InGaZnO4 in the amorphous phase, O atom (bonded to 2 In and 1 Ga; 3.50 Å from the defect) at interstitial H (charge -1; as a hydroxyl; nearest metals Zn at 2.3 Å, Ga at 2.3 Å, Ga at 2.5 Å, Ga at 2.6 Å and Zn at 2.9 Å) by LAK on r2SCAN geometries (remark: such values missed their lab check; a learned potential made the glass; it may ionize in a larger cell; metals trap two of the electrons, and in HSE06 such forms are almost never as stable as charge +1) -> quadrupole coupling C_Q of ¹⁷O 3.93 MHz